monoclinic HfO2 (P21/c), Mg on Hf's site next to W on Hf's site, charge -1, spin 1/2, about C1 symmetry, nucleus: W with 7 O at 1.86 to 2.22 Å, part of the defect and with the most spin by HSE06 → net spin within the atom's Voronoi cell 0.760 electrons, atomic s spin population ρ$_s$ (PAW sphere) 0.042 electrons, p contribution to the site's PAW-sphere spin magnetisation 0.003 electrons, d contribution to the site's PAW-sphere spin magnetisation 0.733 electrons, atomic f spin population ρ$_f$ (PAW sphere) 0.001 electrons
3C-SiC (F-43m), vacancy–carbon complex (VSi–CSi), 3C polytype, charge -1, spin 3/2, about Cs symmetry, nucleus: Si with 4 C at 1.83 to 1.91 Å, 5.13 Å from the atom with the most spin by DD-PBE0 on HSE06 geometries → net spin within the atom's Voronoi cell 0.007 electrons